LiCuCl2 in P63/mmc, #194
functional: DFT-r2SCAN
net magnetic moment μ: 0.0 μB per atom

Na3GdF6 in R-3, #148
functional: r2SCAN+rVV10
ρ_calc: 3.72 g cm⁻³
formation energy ΔEcp relative to the most competing phases: 107 meV atom⁻¹
cohesive energy per atom: 4.79 eV per atom

LaClF2 in Cmcm, #63
functional: DFT-r2SCAN
ρ_calc: 4.73 g cm⁻³
cohesive energy per atom: 5.68 eV per atom

Th3FeSb5 in P63/mcm, #193
functional: DFT-r2SCAN
net magnetic moment μ: 0.0 μB per atom

Ho5O5BrCl4 in P4/ncc, #130
functional: r2SCAN+rVV10
ρ_calc: 6.35 g cm⁻³
formation energy ΔEcp relative to the most competing phases: 41 meV atom⁻¹

Ba8Co8O23 in Amm2
functional: DFT-r2SCAN
remark: the magnetic order is undecided
max. atomic moment: 2.74 μ_B
spontaneous magnetization: 0.05 T
abs((N_↑ − N_↓)/(N_↑ + N_↓)) at EF: 15 %
magnetic energy difference ΔE = E_other − EFM (lowest-energy other order): -21 meV per magnetic atom

Be2MnO3 in Cmc21, #36
functional: r2SCAN+U
V/N: 9 Å3/atom

Sr24P13N35 in Cm, #8
functional: DFT-HSE06
ρ_calc: 4.72 g cm⁻³
formation energy ΔEcp relative to the most competing phases: 31 meV atom⁻¹

Ac3FeSb6 in C222, #21
functional: DFT-r2SCAN
V/N: 32 Å3/atom

MgSn(OH)6 in P1, #1
functional: DFT-PBEsol
ΔEf: -1.5 eV per atom

Tl2AgScF6 in P-4m2, #115
functional: DFT-HSE06
calculated smallest direct gap: 3.79 eV

Hg2CdO3 in Ama2, #40
functional: r2SCAN+rVV10
bulk elastic modulus: 57 GPa